Calculated properties

1. SiClI(ads) → SiCl(ads) + I(ads) on hexagonal MoSi2(10-11) (Si termination): r²SCAN+rVV10//rev-vdW-DF2 (remark: the same calculation in rev-vdW-DF2 missed its lab check; the surface itself rearranges; the saddle has no imaginary mode on a rigid slab; the barrier may be too low, as DFT didn't follow the whole path) activation energy from the adsorbed reactant 0.29 eV
2. monoclinic HfO2 (P2_1/c, monoclinic), Ru atom occupying a Hf lattice site (RuHf), charge -3, spin 1/2, about C1 symmetry, nucleus: O with 3 Hf at 2.02 to 2.12 Å, 2.99 Å from the atom with the most spin: HSE (remark: this charge is never the stable one) ¹⁷O hyperfine coupling (A_xx + A_yy + A_zz)/3 -11.6 MHz, oxygen-17 anisotropic hyperfine constant b, defined by A∥ = a + 2b -3.23 MHz, ¹⁷O nuclear quadrupole coupling e²Qq/h 1.12 MHz, EFG asymmetry (V_xx − V_yy)/V_zz 0.44, spin density integrated over the atom's Voronoi cell 0.025 electrons, l = 0 projected spin population in the atom's PAW sphere 0.001 electrons
3. ZrO2 with the monoclinic P21/c structure, Ba acceptors on 3.12% of the cation sublattice, O-site vacancies (1.56%) providing charge compensation, fully relaxed, single Zr31BaO63 SQS: r²SCAN (remark: not checked against measurements) ε_∞ (mean) 4.83
4. clean Si(001)-2×1, with one P atom in the nearest like top site that isn't bonded to the site, reaction PH3(g) → PH2* + H* (dissociative adsorption) at the two atoms of one dimer (bare Si and bare Si), 2.36 nm² cell: r²SCAN+rVV10 (remark: this method missed its lab check on barriers) transition-state energy relative to the separated reactants -0.55 eV, activation energy for the back reaction 1.88 eV
5. single BN sheet on a polar monolayer Al2Se3 substrate of the α-In2Se3 structure type, √7×√7 on √3×√3 cells, rotated by 11°, the polar layer strained to fit, the polar layer's dipole towards BN, which lies on its fourfold side: HSE06 on r²SCAN+rVV10 geometries (remark: not checked against measurements) calculated band gap E_g 2.47 eV
6. In-Zn-O in the amorphous phase (In:Zn at. ratio 1:1), O atom (bonded to 3 In; to 3 In and 1 Zn without the defect; 2.42 Å from the defect) at an O vacancy (charge +2; the missing O was bonded to 4 In; nearest metals In at 2.1 Å, In at 2.3 Å, In at 2.3 Å, In at 2.6 Å and Zn at 3.0 Å): r²SCAN (remark: such values missed their lab check; a learned potential made the glass) NQCC C_Q for ¹⁷O 4.29 MHz, electric-field-gradient (EFG) asymmetry η 0.20
7. a-In–Ga–Zn–O with cation ratio In:Ga:Zn = 1:1:4, O atom (bonded to 4 Zn; 3.48 Å from the defect) at an O vacancy (charge 0; the missing O was bonded to 1 Ga and 2 Zn; nearest metals Zn at 1.5 Å, Ga at 1.6 Å, Zn at 1.8 Å, Zn at 3.4 Å and In at 3.6 Å): HSE06 on r²SCAN geometries (remark: such values missed their lab check; a learned potential made the glass; the sign means little, as η is near 1) NQCC C_Q for ¹⁷O -2.64 MHz
8. low-density amorphous InGaZnO4 (5.53 g/cm³), H atom (neighbours Ga at 1.65 Å (which has 3 O), In at 2.07 Å (5 O); nearest O at 2.77 and 2.79 Å) at an O vacancy holding one H (charge +1; as H on metal; the missing O was bonded to 3 In and 1 Ga; nearest metals Ga at 1.9 Å, In at 2.2 Å, In at 2.4 Å, In at 2.6 Å and Zn at 3.3 Å): r²SCAN (remark: such values missed their lab check, which had only other elements; a learned potential made the glass; includes a lasting rearrangement of the glass) ²H QCC (C_Q) 0.063 MHz, electric-field-gradient (EFG) asymmetry η 0.28
9. Ru(0001)-(2×2) with 0.25 ML of O in hcp sites, C atom (in CH3; bonded to 3 H, and to 3 Ru of the surface) of reacted AlMe3 (split into C2H6Al (on O and Ru) and CH3 (on Ru)), adsorbed at a surface density of 0.99 × 10¹⁴ per cm²: r²SCAN+rVV10 (remark: other products may be lower) minimum bond distance r_min(C–H) 1.09 angstrom, max. C-H bond distance 1.15 angstrom, smallest r(C–Ru) to a substrate atom 2.24 angstrom, d_max(C–Ru_surf) 2.49 angstrom, height above the topmost non-hydrogen atom of the adsorbate-free surface 0.6 angstrom
10. rutile cell of 8 TiO2 formula units with 2 Ti replaced with Al and 1 O atom removed, most energetically favorable configuration examined, (001) film with +2% biaxial misfit strain, symmetry Cm, ideal rutile parent-cell axes a ≤ b: GGA-PBEsol (remark: not checked against measurements; the cell is polar, so this may be a frozen ferroelectric's response; undoped rutile TiO2 comes out much too soft; includes local shifts around the defects) formal-charge ionic polarization 16.0 μC cm⁻²
11. the Σ9 (111)/(-1-15)[1-10] asymmetric tilt grain boundary in fcc Rh: RPBE (remark: not checked against measurements) ideal work of separation 2.92 J/m^2
12. an adlayer of iPr-amd on Co(0001), 1.33 nm² cell, iPr-amd: N,N'-diisopropylacetamidinate: r²SCAN+rVV10//rev-vdW-DF2 (remark: not checked against measurements) adlayer formation energy per adsorbate at 0.8 nm⁻², from CH4(g), NH3(g) and H2(g) 6.00 eV
13. substitutional Cl at the Si site 3.0 Å below the Co/Si-terminated CoSi(100) surface: r²SCAN+rVV10 on rescaled rev-vdW-DF2 geometries (remark: the same calculation in rev-vdW-DF2 missed its lab check on pure metals; the slab may have a lower magnetic state; the clean slab may be magnetic) substitution energy of Cl for Si (Cl referenced to gas-phase HCl minus ½ H2, Si to solid Si) 5.09 eV
14. Ruddlesden-Popper Sr2TiO4 with 2 Zr for Ti in 4 formula units, lowest arrangement found, stress-free, space group P21/c, the ideal Ruddlesden-Popper cell's axes a ≤ b: PBEsol on r²SCAN+rVV10 geometries (remark: this method missed its lab check) high-frequency dielectric constant along a 4.62, b-axis optical permittivity 4.62, optical dielectric constant along the c axis 4.55
15. polar orthorhombic (Pca21) Hf0.5Zr0.5O2 with Ca on 3.12% of the cation sites and compensating vacancies on 1.56% of the O sites, (111) film at -3% biaxial strain, one quasi-random Zr16Hf15CaO63 cell: r²SCAN+rVV10 average AIM (Bader) charge of Ca 1.57 e, average AIM (Bader) charge of Hf 2.72 e, average AIM (Bader) charge of Zr 2.68 e, average AIM (Bader) charge of O -1.35 e
16. tetragonal (P42/nmc) ZrO2 with Sc on 6.25% of the cation sites and Ta on 6.25% of the cation sites, stress-free, one quasi-random Zr28Sc2Ta2O64 cell: HSE (remark: not checked against measurements) ε_∞ (mean) 4.73